Within DFT-r2SCAN, monoclinic Cu2PdSr2 (C2/m) is found to have a number of electrons in occupied 4d states per Pd atom of 9.7, an occupied Pd 4d band centre relative to EF of -2.85 eV, a number of electrons in occupied 3d states per Cu atom of 9.9 and an occupied Cu 3d band centre relative to EF of -2.73 eV.

Within r²SCAN+rVV10, triclinic C11H20PPd (P-1) is found to have a number of electrons in occupied 1s states per H atom of 0.7 and an occupied H 1s band center relative to the valence band maximum of -6.21 eV.

monoclinic CoCuOS (P21/m) was studied in DFT-r2SCAN, where its number of electrons in occupied 3p states per S atom equals 4.9 and its occupied S 3p band centre relative to EF equals -3.83 eV.

Within DFT-r2SCAN, tetragonal Al4EuNiSi2 (P4/mmm) is found to have a number of electrons in occupied 3p states per Al atom of 2.1, an occupied Al 3p band centre relative to EF of -4.38 eV, a number of electrons in occupied 3p states per Si atom of 2.9 and an occupied Si 3p band centre relative to EF of -4.08 eV.

monoclinic Ac2O6ScV (P21/c) was studied in r²SCAN+U, where its number of electrons in occupied 3d states per V atom equals 3.1, its occupied V 3d band center relative to the valence band maximum equals -2.25 eV, its number of electrons in occupied 2p states per O atom equals 4.8 and its occupied O 2p band center relative to the valence band maximum equals -3.73 eV.

Within DFT-r2SCAN, La2ZnSn2 (C2/m) is found to have a number of electrons in occupied 5s states per Sn atom of 1.4, an occupied Sn 5s band centre relative to EF of -7.49 eV, a number of electrons in occupied 5p states per Sn atom of 3.0 and an occupied Sn 5p band centre relative to EF of -2.21 eV.

alpha-germanium(IV) nitride was studied in DFT-r2SCAN, where its number of electrons in occupied 4s states per Ge atom equals 0.8, its occupied Ge 4s band center relative to the valence band maximum equals -9.93 eV, its number of electrons in occupied 4p states per Ge atom equals 1.2, its occupied Ge 4p band center relative to the valence band maximum equals -4.72 eV, its number of electrons in occupied 2p states per N atom equals 4.4 and its occupied N 2p band center relative to the valence band maximum equals -3.42 eV.

Within r²SCAN+rVV10, tetragonal AlGaMnSe4 (I-4) is found to have a number of electrons in occupied 3d states per Mn atom of 5.3, an occupied Mn 3d band center relative to the valence band maximum of -2.56 eV, a number of electrons in occupied 4s states per Ga atom of 1.0, an occupied Ga 4s band center relative to the valence band maximum of -7.16 eV, a number of electrons in occupied 4p states per Ga atom of 1.7 and a number of electrons in occupied 3p states per Al atom of 1.7.